DFT results

## ordered Mg0.25Hg0.25Zn0.5O in No. 156
PBEsol results
ΔEf: -1.4 eV atom⁻¹

## ordered ZnS0.25Se0.5Te0.25 in No. 82
PET-OMat-S (machine-learned potential) results
ΔEf: -0.7 eV atom⁻¹